DFT results

rhombohedral Bi2Te3 (R-3m) by rev-vdW-DF2 => net spin moment 0.00 μB/atom
Cs$_{2}$SbCl$_{6}$ (I4$_{1}$/amd) by DFT-HSE06 => net spin moment 0.00 μB/atom
Pa$_{3}$Ir (Pnma) by DFT-r2SCAN => net spin moment 0.00 μB/atom
TlBF$_{4}$ (thallium tetrafluoroborate) (I4$_{1}$/amd) by DFT-HSE06 => net spin moment 0.00 μB/atom